a-InGaZnO4 (6.9 OH/nm²), band of the Al-Cl stretch of Cl bonded to Al (mixed with the Zn-O stretch of O bonded to Al and two Zn; one mode per cell) at the reacting site after the step O-H* + O-AlCl2* → (O)2AlCl* + HCl (earlier: AlCl3 monomer binds at O-H and loses Cl as HCl), 1.2 nm² cell by r2SCAN+rVV10 (remark: not checked against measurements; one small patch, and a learned potential made the glass; other bonds also changed, which the equation doesn't show; the product may have lower forms; less sure, as it couples to atoms that were held) → infrared intensity (per cell, field normal to the surface) 0.0 km/mol